DFT results

| compound | symmetry | case | method | adsorption energy of F by r2SCAN [eV] |
|---|---|---|---|---|
| (0001) Zr14Nb3C16O2 surface | P-3m1, #164 | slab: large | r2SCAN | 0.73 |
| NiTe | R3m | slab: large | r2SCAN | 0.18 |